Computed values

the reaction SiI3OC(CH3)(CHC(CH3)(O))* → acac* + SiI3* on Si-terminated PtSi(011) (axes b < a < c) (acac: acetylacetonate) was studied in harmonic transition-state theory on optB88-vdW//rev-vdW-DF2 (remark: the same calculation in rev-vdW-DF2 missed its lab check on barriers; a lower, chelated state may have been missed; only an estimate, as no saddle converged), where its log10 of the forward rate constant in s⁻¹ (200 °C) equals 1.8, its log10 of the forward rate constant in s⁻¹ (300 °C) equals 3.9 and its log10 of the forward rate constant in s⁻¹ (400 °C) equals 5.4.
the reaction CH3CH2C* → CH3CHC* + H* on Si-terminated NiSi2(111) was studied in RPBE//rev-vdW-DF2 (remark: not checked against measurements), where its reaction energy (each species adsorbed separately) equals 0.01 eV.